Calculations on the (10-10) surface of Y3NiZn2Al3 (space group P-62m) (18.0 Å film) with HSE06 yield a density of states N(E) averaged over approximately EF ± 0.2 eV of 0.487 states/eV per atom.
Calculations on P at the O position (next to 1 Ca, 1 O and 2 Zr) in orthorhombic CaZr2TeO8 (space group Cmmm) (doped with 12.5% phosphorus) with TPSSh yield a calculated max. energy gap near EF of 0.893 eV, a calculated E_gap (HOMO-LUMO) of 0.000 eV, a net μ_spin per cell of 1 μ_B and a largest atomic spin magnetic moment of 0.370 μ_B.